We ran optB88-vdW//rev-vdW-DF2 on a (201)-oriented RhSi surface (space group Pnma) (outer planes as cut: Rh/Rh/Si/Si at depths of 0.0/0.2/0.3/1.2 Å, axes: 5.6 × 3.1 × 6.4 Å) (remark: not checked against measurements) and found that its workfunction is 4.65 eV.